Within DFT-LDA, IrSn3Pb [Aem2, #39] (remark: doubtful: it includes the strain energy of another functional's geometry) is found to have an IrSn4–IrPb4 mixing energy (P4/nbm endmembers as reference) of 12.76 meV/atom.